DFT results

formula & symmetry & method & remark & magnetization M [Bohr magnetons per atom] \\
\hline
Co8TiNb2Ta & No. 156 & DFT-r2SCAN & doubtful & 0.99 \\